Crystal & System & Functional & Result \\
\hline
Si(001)-(2×1)-Cl surface & reaction H2(g) + Cl* → H* + HCl(g) (exchange with a surface group; the two bonds swap partners) at a surface Si atom, lateral cell area of 2.36 nm² & r2SCAN+rVV10 & zero-point correction to the activation barrier (from the adsorbed state) 0.05 eV; zero-point correction to the transition-state energy (relative to the separated reactants) 0.08 eV; zero-point correction to the adsorption energy before reaction 0.03 eV; zero-point correction to the reaction energy (from the separated reactants to the separated products) 0.08 eV \\
α-cristobalite SiO2(101) at a surface fluorine density of 4.9 nm⁻² & etch step (*O)SiF3 + H(g) → *O• + SiHF3(g) (H• breaking the last Si-O back bond, from the Si side; once the site has reacted with 2 HF), A = 1.63 nm² per surface cell & r2SCAN+rVV10 & zero-point correction to the activation barrier (from the adsorbed state) 0.11 eV; zero-point correction to the transition-state energy (relative to the separated reactants) 0.14 eV; zero-point correction to the adsorption energy before reaction 0.03 eV; zero-point correction to the reaction energy (from the separated reactants to the separated products) 0.15 eV \\
otherwise clean Si(001)-2×1, with its top layer of Ge & reaction CH(CH3)2* → H* + C3H6(g) (β-hydride elimination; the group's β H atom goes to a surface Ge atom that is two bonds from its site) at the two atoms of one dimer (Ge-CH(CH3)2 and Ge-H), lateral cell size 2.36 nm² & r2SCAN+rVV10 & zero-point correction to the activation barrier -0.18 eV \\